compound; symmetry; system; theory; remark; electron effective mass [m0]
CaCH2O3Cl; C2/m; (001) in-plane biaxial strain of +2%, no out-of-plane cell relaxation; PBEsol; doubtful; 2.72